Calculated properties

According to HSE06, a neutral manganese self-interstitial (Mnᵢ) in MnSn₄ (space group #69) (30-atom supercell) has a N(E) within ~0.4 eV of EF of 0.364 states/eV per atom, a DOS spin polarization near EF of -2.67 %, a total spin moment ms of the cell of 3.791 μB and a maximum spin magnetic moment on a single atom of 3.987 μB.
According to HSE06, Ga substituting for Zn (next to 3 In and 6 La) in LaZnIn (space group P31m) (1 in 9) has a N(E) within ~0.4 eV of EF of 0.516 states/eV per atom.
At the r2SCAN level, Sc3Co8Cu (space group Cm) shows a N(E) within ~0.4 eV of EF of 0.829 states/eV per atom, a DOS spin polarization near EF of -56.61 % and a maximum spin magnetic moment on a single atom of 1.782 μB.
According to r2SCAN, an aluminum atom occupying a silicon lattice site (Al_Si) (6-fold site) in ZrNi₆Si₄ (space group #187) (1 in every 12 substituted) has a N(E) within ~0.4 eV of EF of 0.481 states/eV per atom.
At the r2SCAN level, a germanium atom occupying a phosphorus lattice site (Ge_P) in BaGaP₂O₈ (space group #12) (1 in every 6 substituted) shows a N(E) within ~0.4 eV of EF of 0.752 states/eV per atom.
At the r2SCAN-L level, Ir₃Ni₅Si₈ (space group #8) shows a N(E) within ~0.4 eV of EF of 0.235 states/eV per atom.
According to PBEsol, a tungsten atom occupying a titanium lattice site (W_Ti) (site 1 of 3) in Ti₄Ni₃ (space group #148) (1 in every 16 substituted) has a N(E) within ~0.4 eV of EF of 1.248 states/eV per atom.
At the HSE06 level, Pd₅AuAs (space group #123) shows a N(E) within ~0.4 eV of EF of 0.332 states/eV per atom.
At the GAM level, a molybdenum atom occupying a niobium lattice site (Mo_Nb) in ordered Ta₀.₅Nb₀.₅C (space group #129) (1 in every 8 substituted) shows a N(E) within ~0.4 eV of EF of 0.345 states/eV per atom.
At the r2SCAN level, Ba2Cu3O5 (space group Cmmm) shows a N(E) within ~0.4 eV of EF of 0.265 states/eV per atom.
According to HSE03, S substituting for Se (next to 2 Ir and 1 Ni) in IrNiSe4 (space group C2/m) (1 in 24) has a N(E) within ~0.4 eV of EF of 0.322 states/eV per atom.
According to HSE06, Mn substituting for Sc in NiAs-type ScTe (space group P63/mmc) (1 in 18) has a N(E) within ~0.4 eV of EF of 0.511 states/eV per atom, a DOS spin polarization near EF of -2.47 % and a maximum spin magnetic moment on a single atom of 4.506 μB.
According to PBEsol, MnPd₄Ni₄ (space group #139) (remark: doubtful: the average over energy may be far from the value at the Fermi level itself, and can even change the other way) has a N(E) within ~0.4 eV of EF of 1.337 states/eV per atom and a DOS spin polarization near EF of -19.28 %.
At the r2SCAN-L level, a titanium atom occupying a scandium lattice site (Ti_Sc) in ScHfIr₂ (space group #123) (1 in every 8 substituted) shows a N(E) within ~0.4 eV of EF of 0.621 states/eV per atom.
According to BLYP, a molybdenum atom occupying an iron lattice site (Mo_Fe) in CaRuFeSi₂ (space group #119) (1 in every 5 substituted) has a N(E) within ~0.4 eV of EF of 0.767 states/eV per atom.
According to WC, NbRhNi₂ (space group #123) has a N(E) within ~0.4 eV of EF of 0.653 states/eV per atom.
According to OFR2, Zr₃Ti₄NiSi₈ (space group #6) has a N(E) within ~0.4 eV of EF of 0.479 states/eV per atom.
At the r2SCAN level, a titanium atom occupying a niobium lattice site (Ti_Nb) in NbPd₃Zn₂ (space group #123) (1 in every 4 substituted) shows a N(E) within ~0.4 eV of EF of 0.411 states/eV per atom.
According to PBEsol, Nb substituting for Hf in Hf2Si (space group I4/mcm) (1 in 16) has a N(E) within ~0.4 eV of EF of 0.447 states/eV per atom.
According to MS-PBEl, HfZr₅Au₂N₂ (space group #139) has a N(E) within ~0.4 eV of EF of 0.623 states/eV per atom.
According to LDA, full-Heusler TiMn₂Al has a N(E) within ~0.4 eV of EF of 0.877 states/eV per atom, a DOS spin polarization near EF of -68.75 % and a maximum spin magnetic moment on a single atom of 1.672 μB.
At the HSE06 level, Sc₃PdGe₃ (space group #12) shows a N(E) within ~0.4 eV of EF of 0.330 states/eV per atom.
At the r2SCAN+rVV10 level, Cr₁₅Sb (space group #8) (intermediate pair configuration) shows a N(E) within ~0.4 eV of EF of 0.893 states/eV per atom.
At the r2SCAN level, Zn substituting for Ge in Fe13Ge3 (space group Pm-3m) (1 in 6) shows a N(E) within ~0.4 eV of EF of 0.607 states/eV per atom, a DOS spin polarization near EF of -42.85 %, a total spin moment ms of the cell of 67.17 μB and a maximum spin magnetic moment on a single atom of 2.857 μB.
According to BEEF-vdW, a neutral tantalum vacancy (V_Ta) in TaPt₄ (space group #12) (30-atom supercell) has a N(E) within ~0.4 eV of EF of 0.987 states/eV per atom.
At the optB86b-vdW level, Ni₇Zn (space group #225) shows a N(E) within ~0.4 eV of EF of 1.322 states/eV per atom, a DOS spin polarization near EF of -43.63 % and a maximum spin magnetic moment on a single atom of 0.490 μB.
At the SOGGA11 level, Ba₄Ga₃Ge (space group #25) shows a N(E) within ~0.4 eV of EF of 0.828 states/eV per atom.
At the r2SCAN+rVV10 level, a neutral manganese vacancy (V_Mn) in Ti₃MnRh₂ (space group #123) (24-atom supercell) shows a N(E) within ~0.4 eV of EF of 0.698 states/eV per atom.
At the HSE06 level, Nb substituting for Al in Ti3AlC (space group Pm-3m) (25% Nb) shows a N(E) within ~0.4 eV of EF of 0.421 states/eV per atom.
According to r2SCAN, a neutral gold vacancy (V_Au) in Sc₃AuO (space group #140) (30-atom supercell) has a N(E) within ~0.4 eV of EF of 0.498 states/eV per atom.
At the HSE06 level, a neutral N interstitial in Mn6N (space group C2/m) (28-atom cell) shows a N(E) within ~0.4 eV of EF of 0.741 states/eV per atom.
According to HISS, a neutral Ru vacancy in Nb5Ru (space group P4/mmm) (24-atom cell) has a N(E) within ~0.4 eV of EF of 0.796 states/eV per atom.